Calculated properties

Within r²SCAN+rVV10, rhombohedral ditin trioxide (R3̄) (+2.4% biaxial strain in the (0001) plane, other dimensions held) is found to have a mean nearest-neighbour distance of 2.098 Å, a shortest bond length from Sn to its first coordination sphere of 2.081 Å and a maximum first-shell bond length around tin of 2.166 Å.
ScZnAsO (R-3m) (on the lattice of YZnAsO) was studied in HSE06 hybrid DFT, where its mean nearest-neighbour distance equals 2.222 Å and its average distance from the Sc site to its 4 nearest neighbors equals 2.248 Å.
orthorhombic Al₂Rh (Pmmm) (on the lattice of Al2Cu) was studied in r2SCAN meta-GGA, where its mean nearest-neighbour distance equals 2.606 Å and its average distance from the Rh site to its 12 nearest neighbors equals 2.698 Å.
Within r2SCAN meta-GGA, cubic AlCo₂Si (Fm3̄m) (+1.6% biaxial strain in the (110) plane, other dimensions held) is found to have a mean nearest-neighbour distance of 2.423 Å, a shortest bond length from Co to its first coordination sphere of 2.422 Å and a maximum first-shell bond length around cobalt of 2.453 Å.